* Ta₂MnS₆ [P1̄]: r2SCAN+rVV10 bulk over shear modulus 1.95, longitudinal sound speed 3.29 km/s, transverse sound speed 1.81 km/s, mean sound speed 2.02 km/s, Debye temperature 217 K, minimum lattice thermal conductivity 0.50 W/(m K)
* Mg9Si5 [P63/m]: DFT (r2SCAN) bulk over shear modulus 1.46, longitudinal sound speed 7.36 km/s, transverse sound speed 4.40 km/s, mean sound speed 4.87 km/s, Debye temperature 540 K, minimum lattice thermal conductivity 1.2 W/(m K)